Computed values

Crystal  Symmetry  Case  Theory  Remark  Result
w-GaN:Cr with Cr at 16.7% of cation sites  -  cell relaxed to zero stress, single Ga40Cr8N48 SQS, all units switched together via the layered hexagonal phase  r2SCAN+rVV10  -  volume per cation at the transition state 21.92 Å3; transition-state c/a ratio 1.352; calculated band-gap energy (at the transition state) 0.51 eV
low-density amorphous structure of InGaZnO4 at 5.53 grams per cubic centimetre  -  O atom (bonded to 2 In and 1 Zn; 3.16 Å from the defect) at an O vacancy holding one H (charge -1; as H on metal; the missing O was bonded to 3 In and 1 Zn; nearest metals Zn at 2.1 Å, In at 2.3 Å, In at 2.5 Å, In at 2.5 Å and In at 2.8 Å)  r2SCAN  not checked against measurements; a learned potential made the glass; it may ionize in a larger cell; metals trap two of the electrons, and in HSE06 such forms are almost never as stable as charge +1; without the cell's charged background, about 0.2 eV higher per unit of positive charge; with the core hole its sign may differ  O 1s XPS binding energy shift (initial-state approximation) referenced to the mean of all O sites in the defect-free film -0.31 eV; O 1s binding energy shift in the initial-state approximation, relative to the same atom without the defect -0.12 eV
β-Si3N4(0001) slab with 6.0 NH2 and 6.0 NH surface sites per nm²  -  reaction Al-N-H* + BCl3 → Al-N-BCl2* + HCl (next cycle's ligand exchange; following N-H* + AlMe3 → N-AlMe2* + CH4 and then N-AlMe2* + NH3 → N-AlMe(NH2)* + CH4 and then N-AlMe(NH2)* + NH3 → N-Al(NH2)2* + CH4; the grafted Al is bonded to one N and two NH2 of the surface), 1.50 nm² supercell  HSE06-D3(BJ)//r2SCAN+rVV10  -  vacuum-aligned lowest empty level of the slab after reaction and purge of any gaseous product -1.38 eV
SiO2(101) (α-cristobalite, 4.9 single silanols/nm²)  -  band of the O-H stretch of weakly hydrogen-bonded OH bonded to Si (4 modes per cell) at the reacting site before the step O-MoOCl3* + H2O → O-MoOCl2(OH)* + HCl (earlier: MoOCl4 binds at O-H and loses Cl as HCl), cell area 1.6 nm²  PBEsol  -  mean length of the bonds involved in the stretch 0.977 angstrom
diamond cubic Si  Fd-3m, No. 227  pair made of tin on a lattice site and the nitrogen interstitial (Sn_Si–N_i), M_tot = 1 μ_B at q = 0, M_tot = 0 μ_B at q = -1, metastable state at q = 0  HSE06  such values missed their lab check  0 K emission peak width (FWHM) for capture of a VBM hole by the -1 charge state 0.14 eV
gaseous SiCl2(NHMe2)  -  name: dichloro(dimethylamine)silicon  binary-encounter-Bethe (BEB) theory on G0W0 levels//ωB97X-D3(BJ)  not checked against measurements  ⟨σ_ion v⟩ for Maxwellian electrons at kT_e = 2 eV 7.4e-16 m³/s; ⟨σ_ion v⟩ for Maxwellian electrons at kT_e = 3 eV 5.2e-15 m³/s; ⟨σ_ion v⟩ for Maxwellian electrons at kT_e = 5 eV 3e-14 m³/s; ⟨σ_ion v⟩ for Maxwellian electrons at kT_e = 10 eV 1.5e-13 m³/s
loss of neutral tert-butyl on electron-impact ionization of isolated Sc(tBu)Cl2, giving ScCl2⁺ and 2 outgoing electrons  -  -  ωB97M-V//ωB97X-D3(BJ)  not checked against measurements  0 K thermochemical threshold energy 9.75 eV
amorphous phase of In-Ga-Zn-O with 3:2:1 cation stoichiometry  -  Ga atom (with a share of the trapped electrons; neighbours O at 1.90, 1.92 and 2.12 Å; nearest metal Zn at 2.34 Å; 1.74 Å from the defect) at an O vacancy (charge 0; the missing O was bonded to 1 In, 1 Ga and 2 Zn; nearest metals Ga at 1.7 Å, Zn at 2.0 Å, In at 2.4 Å, Zn at 2.5 Å and Ga at 3.2 Å)  HSE06 on r2SCAN geometries  such values missed their lab check; a learned potential made the glass  gallium-71 quadrupolar coupling C_Q 31.3 MHz; quadrupolar asymmetry parameter η_Q 0.52
Ga-site W with added H close to the a-SiO2/a-InGaZnO4 interface  -  0.3 Å into the a-InGaZnO4 from interface 1  HISS  one site in one model; the passivant doesn't stay bonded at the defect; includes a wider rearrangement of the stack; not checked against measurements  binding energy with respect to atomic H (positive = exothermic binding), q = +1 → +1 2.00 eV
hexagonal GaN  -  pair made of a manganese atom occupying a gallium lattice site and a scandium atom occupying a gallium lattice site (Mn_Ga–Sc_Ga), charge -1, spin 5/2, about Cs symmetry, nucleus: Mn with 4 N at 2.06 to 2.08 Å, part of the defect and with the most spin  DD-PBE0 on HSE06 geometries  not checked against measurements  manganese-55 quadrupolar coupling constant -2.15 MHz
the reactant complex of the gas-phase ligand exchange Ga(CH3)2F + Al(CH3)3 → Ga(CH3)3 + Al(CH3)2F  -  singlet  ωB97X-D3(BJ)  -  S − ΣS(free reactants) at 298 K, 1 bar -197.3 J/(mol K); length of the additional Ga-Al bond between the two reactants 2.54 angstrom; Mayer bond order for the additional inter-reactant Ga-Al bond 0.24; length of the additional C-Al bond between the two reactants 2.16 angstrom; Mayer bond order for the additional inter-reactant C-Al bond 0.57; Hirshfeld partial charge summed over the first reactant's atoms -0.03 e
cubic Y2O3  -  pair made of a fluorine atom occupying an oxygen lattice site and a nitrogen atom occupying an oxygen lattice site (F_O–N_O), charge -1, spin 1/2, about C1 symmetry, nucleus: F with 4 Y at 2.30 to 2.46 Å, part of the defect, 2.32 Å from the atom with the most spin  PBEsol on HSE06 geometries  this charge is never the stable one  atomic spin population (Voronoi partitioning) 0.085 electrons